First-principles data

[HSE] Fe2C (Pbcn): calculated band gap = 0.00 eV